| Crystal | Symmetry | Theory | Remark | Formation energy [eV atom⁻¹] | expt. |
|---|---|---|---|---|---|
| cubic Lu<sub>2</sub>NO | Fd-3m, #227 | r2SCAN | - | -2.61 | - |
| monoclinic AlLu<sub>2</sub>NbO<sub>7</sub> | Cm, #8 | LAK | - | -3.46 | - |
| rhombohedral GeLi<sub>2</sub>Lu<sub>2</sub>Pd<sub>2</sub>Si | R3m, #160 | r2SCAN | - | -0.75 | - |
| trigonal AgLi<sub>3</sub>Lu<sub>4</sub>Se<sub>8</sub> | P-3m1, #164 | optPBE-vdW | - | -1.56 | - |
| RbCeTe2 | R-3m | r2SCAN | - | -1.63 | - |
| orthorhombic MnNi<sub>3</sub>Pt<sub>2</sub> | Pmmm, #47 | PBEsol | - | -0.09 | - |
| monoclinic TeO<sub>2</sub> (tellurium dioxide) | C2/c, #15 | rMS-RPBEl | doubtful: it includes the strain energy of another functional's geometry | -0.86 | TeO2 (P41212): formation enthalpy = -77.1 kcal/mol (298 K) |
| monoclinic ordered MoTe<sub>1.25</sub>S<sub>0.75</sub> | Cm, #8 | HSE06 | doubtful: it includes the strain energy of another functional's geometry | -0.53 | - |
| monoclinic Ge<sub>2</sub>HfSi<sub>2</sub>Ta<sub>3</sub> | Pm, #6 | r2SCAN | - | -0.37 | - |
| tetragonal BaCu<sub>3</sub>Si | P4/nmm, #129 | PBEsol | - | -0.14 | - |
| PdCu4In | F-43m | SCAN | doubtful: it includes the strain energy of another functional's geometry | -0.11 | - |
| cubic Bi<sub>4</sub>Cd<sub>3</sub>Cu<sub>4</sub>Pb | P-43m, #215 | PET-OMAD-S (machine-learned potential) | - | 0.09 | - |
| Na2LiMnH6 | P-3m1 | MS-B86bl | - | -0.17 | - |
| Mn₆C | P3̄1m | RPA@r2SCAN | doubtful: it includes the strain energy of another functional's geometry | 0.00 | - |
| Ca2Cu3Ga | R-3m | r2SCAN | - | -0.20 | - |
| tetragonal ordered Ti<sub>0.75</sub>Zr<sub>0.25</sub>O<sub>2</sub> | P-42m, #111 | SevenNet-0 (machine-learned potential) | - | -3.06 | - |
| cubic OPt<sub>3</sub>Zr | Pm-3m, #221 | MACE-MPA-0 (machine-learned potential) | - | -0.19 | - |
| monoclinic C<sub>3</sub>GaGe<sub>2</sub>NSi | Pm, #6 | RPA@r2SCAN | - | -0.07 | - |
| cubic O<sub>12</sub>ReW<sub>3</sub> | Im-3m, #229 | HSE06 | doubtful: it includes the strain energy of another functional's geometry | -1.92 | - |
| Sc6PtAl2 | P-62m | PBEsol | - | -0.50 | - |
| orthorhombic Al<sub>5</sub>Hf<sub>6</sub>Zn | Cmmm, #65 | r2SCAN | - | -0.35 | - |
| MnPd2 | Cmcm | PBEsol | not the ground state; doubtful | -0.11 | - |
| hexagonal Cu<sub>3</sub>V | P6<sub>3</sub>/mmc, #194 | r2SCAN | - | 0.13 | - |
| tetragonal CoFe<sub>14</sub>Ni | I4/mmm, #139 | r2SCAN | doubtful: it includes the strain energy of another functional's geometry | -0.04 | - |